Calculated properties

gaseous YCl2(NMe2), name: dichloro(dimethylamido)yttrium by binary-encounter-Bethe (BEB) theory on Hartree-Fock orbitals with an ωB97M-V threshold (remark: not checked against measurements) => electron-impact ionisation rate coefficient for Maxwellian electrons at kT = 2 eV 5e-16 m³/s, electron-impact ionisation rate coefficient for Maxwellian electrons at kT = 3 eV 3.9e-15 m³/s, electron-impact ionisation rate coefficient for Maxwellian electrons at kT = 5 eV 2.5e-14 m³/s, electron-impact ionisation rate coefficient for Maxwellian electrons at kT = 10 eV 1.3e-13 m³/s
amorphous multicomponent oxide with In, Ga and Zn cations in a mole ratio of 2:1:2, O atom (bonded to 1 In, 1 Ga and 2 Zn; 2.61 Å from the defect) at an O vacancy holding one H (charge -1; as H on metal; the missing O was bonded to 2 In and 2 Zn; nearest metals In at 2.0 Å, Zn at 2.0 Å, In at 2.1 Å, Zn at 2.3 Å and Ga at 3.4 Å) by DFT-r2SCAN (remark: not checked against measurements; a learned potential made the glass; it may ionize in a larger cell; metals trap two of the electrons, and in HSE06 such forms are almost never as stable as charge +1; without the cell's charged background, about 0.2 eV higher per unit of positive charge; with the core hole its sign may differ) => O 1s binding energy shift without final-state effects, relative to the O average in the defect-free film 0.33 eV, initial-state O 1s core-level shift (CLS) from the same atom's binding energy in the pristine structure -0.03 eV
Mo(110), with half a layer of O in threefold hollows (2×1), C atom (in C12H10Co2O6; bonded to O and Co; one of 5 alike) of reacted dicobalt hexacarbonyl tert-butylacetylene (rearranged), coverage 0.55 per nm² by r2SCAN on r2SCAN+rVV10 geometries (remark: other products may be lower) => Bader atomic charge q(C) in the electronic ground state 1.00 e, final-state Bader charge of C, including the core-hole charge 0.37 e, core-hole-induced increase in the adsorbate's Bader electron count (overestimates CT) 0.82, CLS_max − CLS_min for C 1s over like atoms (initial state) 0.46 eV
InP, (Mg_In–P_In) defect complex, charge 0, spin 1/2, about C1 symmetry, nucleus: P with 3 P at 2.23 to 2.27 Å, part of the defect, 2.64 Å from the atom with the most spin by DFT-HSE06 (remark: the isotropic part lacks core polarization) => ³¹P Fermi contact hyperfine constant 2140 MHz, ³¹P anisotropic hyperfine coupling constant b (A∥ = a + 2b) 37.7 MHz
CaCu9Cd2 (P4/mbm), r2SCAN-relaxed structure by HSE06 + Boltzmann transport with a constant mean free path (remark: the same calculation in r2SCAN missed its lab check) => single-band carrier concentration at 295 K from the absolute value of the mean RH 5.01 ×10²² cm⁻³, Hall mobility per nanometre of carrier mean free path (T = 295 K) 1.14 cm²/Vs
amorphous In-Zn oxide (In:Zn = 5:1), In atom (with a share of the trapped electrons; neighbours O at 2.06, 2.08, 2.19 and 2.52 Å; nearest metal In at 2.77 Å; 2.0 Å from the defect) at an O vacancy holding one H (charge -1; as H on metal; the missing O was bonded to 4 In; nearest metals In at 1.9 Å, In at 2.0 Å, In at 2.3 Å, In at 2.9 Å and Zn at 3.7 Å) by DFT-r2SCAN (remark: such values missed their lab check, which had only other elements; a learned potential made the glass; it may ionize in a larger cell; metals trap two of the electrons, and in HSE06 such forms are almost never as stable as charge +1) => ¹¹⁵In quadrupolar coupling constant C_Q -231 MHz, quadrupolar asymmetry parameter ηQ 0.79
reaction Ir(C2H4)2(Cp)* + O* → Ir(C2H4)2* + cyclo[CH(O)CHCHCHCH]* on Ir(100) by rev-vdW-DF2 (remark: this method missed its lab check; the path may rise further; a lower minimum lies just before the saddle; only an estimate, as no saddle converged) => activation energy Ea (reference: reactants adsorbed separately) 0.28 eV
gas-phase protolysis Ti(N(CH3)2)4 + (CH3)3CNH2 → Ti((CH3)3CNH)(N(CH3)2)3 + HN(CH3)2 by PBE0-D3(BJ)//ωB97X-D3(BJ) (remark: the same calculation in ωB97M-V missed its lab check on transition metals' reaction enthalpies) => reaction enthalpy ΔHr (298 K) 4.6 kJ mol⁻¹
reaction TaBr* → Ta* + Br* on Al-terminated Al3Ta(110) precovered with 2.9 I per nm², in-plane cell area 1.4 nm² by rev-vdW-DF2 (remark: this method missed its lab check on clean surfaces' barriers; an adsorbed state may be short-lived) => barrier height from the adsorbed reactant to the transition state 0.38 eV, reverse barrier height, Eb,rev, from products at infinite separation on the surface 0.25 eV
amorphous In-Ga-Zn oxide (In:Ga:Zn = 1:1:4), Zn atom (neighbours O at 2.00, 2.02 and 2.03 Å; H at 1.64 Å; nearest metal Zn at 2.86 Å; 1.64 Å from the defect) at interstitial H (charge -1; as H on metal; nearest metals Zn at 1.6 Å, Zn at 1.8 Å, Zn at 2.7 Å, Zn at 3.0 Å and Ga at 3.1 Å) by DFT-r2SCAN (remark: not checked against measurements; a learned potential made the glass; usually not the lowest form at this charge; without the cell's charged background, about 0.2 eV higher per unit of positive charge; with the core hole its sign may differ) => Zn 1s binding energy shift without final-state effects, relative to the Zn average in the defect-free film 0.22 eV, initial-state Zn 1s core-level shift (CLS) from the same atom's binding energy in the pristine structure 0.31 eV
gaseous Mg(EtCp)F, name: (ethylcyclopentadienyl)fluoromagnesium by binary-encounter-Bethe (BEB) theory on G0W0 levels//ωB97X-D3(BJ) (remark: not checked against measurements) => σ_ion (total, electron impact, 10 eV) 0.357 Å², σ_ion (total, electron impact, 12 eV) 1.07 Å², σ_ion (total, electron impact, 15 eV) 2.98 Å², σ_ion (total, electron impact, 20 eV) 7.41 Å², σ_ion (total, electron impact, 30 eV) 14.0 Å², σ_ion (total, electron impact, 50 eV) 19.4 Å²
CHC adsorbed on Rh(111) precovered with 4.0 C per nm², 1.01 nm² cell by RPBE//rev-vdW-DF2 (remark: the same calculation in rev-vdW-DF2 missed its lab check on clean surfaces) => E_f (vs. CH4(g), H2(g)) 3.70 eV, adsorption energy relative to that on the clean surface (positive = destabilized) 0.50 eV
a (100) superlattice of rutile TiO2 and HfO2, 7 and 1 cation planes in turn, stress-free, space group P2/m, the ideal rutile cell's axes by DFT (LDA) (remark: the same calculation in r2SCAN+rVV10 missed its lab check; the rutile cell can't hold a distortion that may lower it; functionals disagree on whether it's polar; undoped rutile TiO2 comes out much too soft) => soft-mode frequency along the a axis 144 1/cm, frequency of the soft mode polarized along b 132 1/cm, frequency of the c-polarised soft phonon 49 1/cm, relative contribution of the soft mode to the lattice dielectric constant along a 0.50, soft-mode fraction of the ionic dielectric constant along b 0.76, soft-mode fraction of the ionic dielectric constant along c 0.20
HfO2 (amorphous, 6.7 surface F per nm²), C atom (bonded to 3 H and C; one of 2 alike) of intact adsorbed acetylacetone (enol), θ = 0.84 nm⁻² by r2SCAN ΔSCF on r2SCAN+rVV10 geometries (remark: not checked against measurements; one small patch, and a learned potential made the glass; the surface is metastable, as it has a lower form) => C 1s core-level shift relative to C bonded to 3 H and C in gas-phase Hacac, averaged over 2 such atoms 0.46 eV, initial-state part of the C 1s shift (relative to C bonded to 3 H and C in gaseous Hacac, a mean over 2 such atoms) 1.47 eV, final-state (screening) part of the C 1s shift (relative to C bonded to 3 H and C in gaseous Hacac, a mean over 2 such atoms) -1.01 eV
O vacancy near the interface of nitrided SiO2 on 4H-SiC(11-20), 2.6 Å from interface 1 in a-SiO2, coordinated by 2 Si by TASK (remark: one site in one model; one charge is only metastable; its rebonding leaves an atom further out short of a bond; not converged with the cell's size; the same calculation in HSE06 missed its lab check) => ε(+2/0) − E_VBM, 4H-SiC -0.65 eV
HF2⁻-induced Si–O bond scission in Si(CH3)2(OH)–OSi(OH)3 (low-k OSG cluster model) in aqueous solution, 3 added explicit waters, c(etchant) = 1 mol/L, along the associative path by r2SCAN-D4/SMD//B3LYP-D4 (remark: this method missed its lab check; no saddle was found, so a constrained structure stands in for it) => ΔG(TS2, Si–O cleavage + H transfer) vs. separated reactants at 25 °C 60.4 kJ mol⁻¹
β-Si3N4(0001) with 6.0 NH2 and 6.0 NH per nm², reaction N-WCl4* + N2H4 → N-WCl3(NHNH2)* + HCl (co-reactant's ligand exchange; following N-H* + WCl5 → N-WCl4* + HCl; the grafted W is bonded to one N of the surface; one surface proton has also moved), 1.50 nm² cell by HSE06-D3(BJ)//r2SCAN+rVV10 (remark: r2SCAN+rVV10 missed its lab check on barriers; a lower path may exist) => activation energy with respect to the adsorbed reactant 1.22 eV, transition-state energy relative to the separated reactants 0.22 eV, reverse barrier from an intermediate 1.00 eV, energetic span δE, max(Ej − Ei) with state j after state i, desorption included 1.66 eV
Si, (Pt_Si–S_Si) defect complex, charge +1, spin 1/2, about C1 symmetry, nucleus: Pt with 3 Si at 2.33 to 2.35 Å and 1 S at 2.45 Å, part of the defect and with the most spin by PBEsol on HSE06 geometries (remark: transition-metal guests' couplings missed their lab check; much of the isotropic part may be the PAW potential's error; the orbital term is left out, and may be large) => ¹⁹⁵Pt isotropic hyperfine constant -69.7 MHz
Ba-doped Sr4Ti3O10 (Ruddlesden-Popper phase, 2 Sr replaced per 2 formula units), space group Cm, lowest-energy configuration sampled, fully relaxed at zero pressure by HSE06 on r2SCAN+rVV10 geometries (remark: not checked against measurements) => computed band gap Eg 3.31 eV
amorphous-phase In2O3, O atom (bonded to 4 In at 2.08 to 2.43 Å), no defects, quench #6 by r2SCAN with semicore states (remark: such values missed their lab check; a learned potential made the glass) => electric quadrupole coupling constant C_Q of the O-17 nucleus 3.42 MHz
layer of adsorbed C2H5 on aluminum-terminated NiAl (100), in-plane cell area 1.0 nm² by optB88-vdW//rev-vdW-DF2 (remark: not checked against measurements) => average formation energy per adsorbate at a coverage of 1.0 nm⁻², relative to gas-phase CH4 and H2 0.35 eV, average formation energy per adsorbate at a coverage of 3.0 nm⁻², relative to gas-phase CH4 and H2 0.36 eV, average formation energy per adsorbate at a coverage of 4.0 nm⁻², relative to gas-phase CH4 and H2 0.36 eV, average formation energy per adsorbate at a coverage of 5.0 nm⁻², relative to gas-phase CH4 and H2 0.43 eV, average formation energy per adsorbate at a coverage of 6.0 nm⁻², relative to gas-phase CH4 and H2 0.53 eV, average formation energy per adsorbate at a coverage of 7.0 nm⁻², relative to gas-phase CH4 and H2 0.67 eV
reactant complex of the gas-phase protolysis WHCp2(OH) + H2O → WCp2(OH)2 + H2, singlet spin state by PBE0-D3(BJ)//ωB97X-D3(BJ) (remark: not checked against measurements) => H − H(separated reactants) at 298 K -42.9 kJ mol⁻¹
Ru (P6_3/mmc), randomly distributed Cu_Ru substitutional defects, concentration of 6.2 per 100 host sites, no thermal vibrations, isotropic average by PBEsol + Kubo-Greenwood => residual electrical resistivity 26.6 μΩ·cm, specific residual resistivity of the defects ρ0/c 4.3 μΩ cm per % of sites
one Re atom on free-standing monolayer h-BN with a four-atom hole (one N and its three neighbours) whose 6 rim atoms each carry one H by rev-vdW-DF2 on r2SCAN+rVV10 geometries (remark: the same calculation in r2SCAN+rVV10 missed its lab check; a lower state that displaces an atom of the sheet isn't counted) => adsorption energy at the most stable site, relative to the isolated atom (positive = bound) 0.26 eV, energy of the most strongly bound site measured from the adatom state on the pristine sheet -0.07 eV
gaseous MoH2(CH3O)(EtCp) by ωB97X-D3(BJ) => electric dipole magnitude 1.22 D
vitreous SnO2, reaction Sn-O + H2O → Sn-OH + H-O of one molecule with one Sn-O bond, single typical site: bond length 2.04 Å, Sn under attack with 7 O neighbors, departing O with 3 Sn neighbors and angles to the bond of 109° and 133° by rev-vdW-DF2 on r2SCAN+rVV10 geometries (remark: barely checked against measurements; a learned potential made the glass; probably about 0.2 eV too low, to judge by coupled cluster on molecules; the search is unsure in glasses with a metal) => ETS (vs. free gas + empty glass) 2.35 eV
reaction of MoO2F2 with H2O2 to form MoO2(OOH)F and HF in the gas phase by PW6B95-D3(BJ)//ωB97X-D3(BJ) (remark: the same calculation in ωB97M-V missed its lab check on activation energies) => activation enthalpy ΔH‡ at 298 K for the singlet pathway from isolated reactants 28.2 kJ mol⁻¹
GaN, Rh_i center, charge 0, spin 1/2, about C1 symmetry, nucleus: Ga with 4 N at 1.91 to 1.95 Å, 4.16 Å from the atom with the most spin by DFT-HSE06 => ⁶⁹Ga quadrupole coupling constant -4.11 MHz, electric field gradient asymmetry parameter 0.46, net spin within the atom's Voronoi cell 0.009 electrons, atomic s spin population ρs (PAW sphere) 0.004 electrons, l = 1 component of the spin population in the atom's PAW sphere 0.006 electrons, Nd↑ − Nd↓ in the atom's PAW sphere 0.002 electrons
interstitial H in a non-crystalline In-Ga-Zn mixed oxide (In:Ga:Zn = 1:3:2 by moles of metal), 168-atom supercell, sample 3, EF at the CBM, referenced to ½H2 by DD-PBE0 (remark: a learned potential made the glass; not checked against measurements; includes a lasting rearrangement of the glass) => lowest formation energy over all sites for a hydroxyl next to two trapped electrons at charge -1 -0.40 eV
amorphous indium zinc oxide with an atomic In:Zn ratio of 1:2, O atom (neighbours Zn at 1.92 Å (which has 4 O), Zn at 1.98 Å (4 O), Zn at 1.98 Å (4 O), Zn at 1.99 Å (4 O)), defect-free, quenched sample 7, rearranged to a lower-energy structure, broadened by 1 eV, energy axis aligned to the experimental ZnO peak by r2SCAN with half a core hole (remark: such values missed their lab check; a learned potential made the glass) => E_onset (O K-edge, σ = 0.25 Mb) 531.95 eV, O K-edge XAS centroid (528–548 eV) 539.14 eV, position of the 1st of 4 absorption peaks at the O K edge 534.3 eV, O K-edge XAS peak position (peak 2 of 4) 537.7 eV, E_peak (O K-edge absorption, peak 3 of 4) 542.6 eV, O K-edge NEXAFS peak position (4th of 4) 546.5 eV
Q³ α-cristobalite SiO2(101) surface (4.9 SiOH nm⁻²), band of the bend of OH bonded to Si (mixed with the Si-O stretch of OH bonded to Si; the lower in wavenumber of 2 such; one mode per cell) at the reacting site before the step O-SiMe3* + AlMe2(OiPr) → O-AlMe(OiPr)* + SiMe4 (earlier: SiMe3(NMe2) binds at O-H and loses NMe2 as HNMe2), in-plane cell area of 1.6 nm² by r2SCAN+rVV10 (remark: not checked against measurements) => infrared intensity per cell for polarization perpendicular to the surface 0.0 km/mol
gaseous GeH(GeH3), name: (germyl)hydridogermanium by binary-encounter-Bethe (BEB) theory on G0W0 levels//ωB97X-D3(BJ) (remark: this method missed its lab check) => σ_max (total electron-impact ionization) 9.99 Å²